tetragonal strontium silicide SrSi<sub>2</sub>(1 1 0) surface [I4<sub>1</sub>/amd, no. 141], 4.6-Å-thick slab | vdW-DF-cx | mean density of states in a window of roughly ±0.2 eV centred on E<sub>F</sub> 0.334 states/eV per atom
tetragonal calcium beryllium germanide CaBe<sub>2</sub>Ge<sub>2</sub> [P4/nmm, no. 129] | PW91 | mean density of states in a window of roughly ±0.2 eV centred on E<sub>F</sub> 0.139 states/eV per atom